When the reaction HfCp(NMe2)3 → C11H22HfN3* + H* (by C-H scission; HfCp(NMe2)3 = (cyclopentadienyl)tris(dimethylamido)hafnium) at a full inhibitor layer of benzenethiol (bound by PhSH → C6H5S* + ½ H2; 2.0 per nm²), less one molecule per cell, on clean (110) surface of tungsten (1.48 nm² surface unit cell) is calculated with optB88-vdW//r2SCAN+rVV10 (remark: not checked against measurements), the ΔE‡ relative to the separated reactants is -1.47 eV, the Ea from the adsorbed state is 0.46 eV, the ΔETS, inhibited minus uninhibited surface, each at its best site is 1.05 eV and the reaction energy to the adsorbed products, relative to the separated reactants is -2.60 eV.

When the reaction [C4H10O3Si]H* + RuO4 → [C4H10O3Si]ORuO2(OH)* at a full inhibitor layer of butyltrihydroxysilane (bound by Si(nBu)(OH)3 → SiC4H11O3* + ½ H2; 5.4 per nm²) on clean (111) surface of copper (1.48 nm² surface unit cell) is calculated with r2SCAN+rVV10 (remark: the reference layer relaxed to a lower form), the Bader net atomic charge of the reacting C at the saddle point is -0.07 e and the Bader net atomic charge of the reacting H at the saddle point is 0.42 e.

We ran transition-state theory on rev-vdW-DF2//r2SCAN+rVV10 on the reaction O-[C3H9Si]* + HfCp(OMe)3 → O-Hf(C5H5)(OMe)2* + [C3H9Si]OMe (HfCp(OMe)3 = (cyclopentadienyl)trimethoxohafnium) at a full inhibitor layer of (dimethylamino)trimethylsilane (bound by SiMe3(NMe2) + H* → SiC3H9* + C2H7N; 2.5 per nm²), less one molecule per cell, on amorphous HfO2 with 6.7×10¹⁴ OH/cm² (10 Pa gas pressure, 1.19 nm² cell) (remark: not checked against measurements; from a constrained structure, not a true saddle; one patch of a glass that a learned potential made; with estimated vibrations) and found that its log10 k_fwd (k_fwd in s⁻¹, adsorbed reactant) at 250 °C is 0.4.

When the reaction [C7H5O2]* + Ru(tmm)(CO)3 → [C7H5O2]Ru(tmm)(CO)2* + CO (Ru(tmm)(CO)3 = tricarbonyl(trimethylenemethane)ruthenium) at a full inhibitor layer of benzoic acid (bound by PhCOOH → C7H5O2* + ½ H2; 1.9 per nm²) on clean (0001) surface of ruthenium (1.57 nm² surface unit cell) is calculated with optB88-vdW//r2SCAN+rVV10 (remark: not checked against measurements), the reaction energy to the adsorbed products, relative to the separated reactants is 0.52 eV and the net reaction energy with reactants and products at infinite separation is 0.74 eV.

When tricarbonyl(trimethylenemethane)ruthenium adsorbed on a full inhibitor layer of (dimethylamino)trimethylsilane (bound by SiMe3(NMe2) + H* → SiC3H9* + C2H7N; 3.4 per nm²) on OH/H-terminated Si(100)-(2×1) (one of each per dimer, all OH on the same side of the dimer row) (1.18 nm² surface unit cell) is calculated with r2SCAN+rVV10, the shortest O–H distance between the molecule and an inhibitor (O in the molecule, H in the inhibitor) is 2.54 Å and the vertical distance of the precursor's Ru above the undisturbed layer's highest heavy atom is 3.0 Å.

When the reaction O-[C3H9Si]* + WOCl4 → O-WCl4(O[C3H9Si])* at a full inhibitor layer of (dimethylamino)trimethylsilane (bound by SiMe3(NMe2) + H* → SiC3H9* + C2H7N; 2.7 per nm²) on amorphous Al2O3 with 7.2×10¹⁴ OH/cm² (10 Pa gas pressure, 1.11 nm² cell) is calculated with transition-state theory on optB88-vdW//r2SCAN+rVV10 (remark: not checked against measurements; one patch of a glass that a learned potential made; the slab has a lower form; with estimated vibrations), the log10 k_fwd (k_fwd in s⁻¹, adsorbed reactant) at 400 °C is 0.3.

When the reaction C10H23Si* + H2 → C10H24Si + H* at a full inhibitor layer of (dimethylamino)dimethyl(octyl)silane (bound by SiMe2(nOct)(NMe2) + H* → SiC10H23* + C2H7N; 2.8 per nm²) on amorphous SiO2 with 4.1×10¹⁴ OH/cm² (1.45 nm² surface unit cell) is calculated with r2SCAN+rVV10 (remark: crowded by its periodic images; one patch of a glass that a learned potential made; the reference surface relaxed to a lower form; the slab has a lower form), the Bader net atomic charge of the reacting O at the saddle point is -1.54 e and the Bader net atomic charge of the reacting Si at the saddle point is 2.92 e.

We ran transition-state theory on ωB97M-V//r2SCAN+rVV10 on H2 adsorbed on hydroxylated monoclinic ZrO2(-111), with 4.5 bridging OH per nm², carrying the product of O-H* + Mo(MeCp)(CO)2(NO) → O-Mo(CO)2(NO)* + MeCpH (1.33 nm² cell, gas at 10 Pa) (remark: not checked against measurements; the reference surface relaxed to a lower form) and found that its log₁₀ of the equilibrium fractional surface coverage of the undissociated molecule at 250 °C, reactions excluded is -6.9.

When H2 adsorbed on amorphous Si3N4 with 4.3 NH2 and 4.3 NH per nm², carrying the product of CoCp(CO)2 → Co(C5H5)(CO)* + CO (10 Pa gas pressure, 1.16 nm² cell) is calculated with transition-state theory on rev-vdW-DF2//r2SCAN+rVV10 (remark: not checked against measurements; one patch of a glass that a learned potential made; the precursor's own reaction is doubtful; the slab has a lower form), the log₁₀ of the equilibrium fractional surface coverage of the undissociated molecule at 250 °C, reactions excluded is -8.2.

We ran transition-state theory on optB88-vdW//r2SCAN+rVV10 on GaCl3 adsorbed on a full inhibitor layer of butanethiol (bound by BuSH → C4H9S* + ½ H2; 5.6 per nm²), less one molecule per cell, on bare TiN(100) (1.78 nm² cell, gas at 10 Pa) (remark: not checked against measurements; the reference layer relaxed to a lower form; with estimated vibrations) and found that its log₁₀ of the equilibrium fractional surface coverage of the undissociated molecule at 250 °C, reactions excluded is -7.3.

When MoOCl4 adsorbed on Si0.5Ge0.5(100)-(2×1), with one H on each dimer atom (1.22 nm² cell) is calculated with optB88-vdW//r2SCAN+rVV10 (remark: not checked against measurements; an electron probably moves on adsorption; one random arrangement of the alloy), the molecular E_ads, negative for exothermic adsorption is -1.04 eV.